Within r2SCAN+rVV10, Cs2PbGeCl6 (Fm-3m) is found to have an average QTAIM atomic volume of Cs of 40.5 Å³, an average QTAIM atomic volume of Pb of 22.7 Å³, an average QTAIM atomic volume of Ge of 15.3 Å³ and an average QTAIM atomic volume of Cl of 33.3 Å³.
Within r2SCAN, Pa3Pd2Si4 (C2/m) is found to have an average QTAIM atomic volume of Pa of 21.0 Å³, an average QTAIM atomic volume of Pd of 20.1 Å³ and an average QTAIM atomic volume of Si of 17.4 Å³.
NaAgCaCl4 (Imma) was studied in r2SCAN+rVV10 shifted to the HSE06 gap, where its direct absorption edge (α = 1 μm⁻¹) equals 5.00 eV, its computed E_onset − Eg equals 0.07 eV, its direct absorption edge (α = 10 μm⁻¹) equals 6.15 eV, its direct absorption coefficient at 589 nm equals 0.00 per μm and its ideal solar cell efficiency for a 0.5 μm thick absorber with direct absorption only equals 0.0 %.
Ra3Tc2O8 (R-3m) was studied in r2SCAN, where its energy separation to the next valence band of the same spin equals 0.00 eV.